{"compound": "the reaction CH3CH2OH* → CH3CHOH* + H* on Ru(0001) precovered with 9.8 CO per nm²", "system": "1.02 nm² cell", "method": "r2SCAN+rVV10//rev-vdW-DF2", "remark": "the same calculation in rev-vdW-DF2 missed its lab check on clean surfaces' barriers; includes a transfer of charge that depends on the cell, and is probably overstated; the barrier may be too high, as the path starts above the reactants' lowest state", "reverse activation energy relative to the separately adsorbed products [eV]": 0.97}
{"compound": "N2H4* → 2 NH2* on F-precovered Mo(321) (10.8 F/nm²)", "system": "1.11 nm² cell", "method": "RPBE//rev-vdW-DF2", "reverse activation energy relative to the separately adsorbed products [eV]": 2.53, "change in transition-state energy from the clean surface, with both energies relative to the gas [eV]": 1.42}